Ba5Nb4O15 (P-3m1), Al substituting for Nb (3-fold site), 1 in 4 by r²SCAN+rVV10 → net spin moment of the cell 2 μB, largest spin moment on one atom 0.595 μB
Fe2Mg(10-10) surface (P63/mmc, no. 194), 4.1 Å thick film by EAM (force field) → surface energy 0.91 J/m²
Ca5Pb3(10-11) surface (P63/mcm, no. 193), 10.4 Å thick film by DFT-PBEsol → ionization potential 2.27 eV
CoGeZr (P4/nmm, no. 129) by DFT-PBEsol → lowest optical phonon at the zone centre (negative if imaginary) 119.2 cm⁻¹
SbZr2(100) surface (I4/mmm, no. 139), 8.2 Å thick film by r²SCAN+SOC (remark: doubtful: it includes the strain energy of another functional's geometry) → surface energy 1.56 J/m²
Mo2N4NbTi(11-20) surface (P-6m2, no. 187), 4.3 Å thick film by DFT-HSE06 → work function 3.74 eV
Cd2Cs2OSe2 (C2/m, no. 12) by SevenNet-0+D3(BJ) (machine-learned potential) → formation energy -1.02 eV per atom
Al4Co5Fe, (110) film, roughly 8 Å in thickness, outermost Al sites occupied by Ga by DFT-PBEsol → net magnetic moment 0.51 μB per atom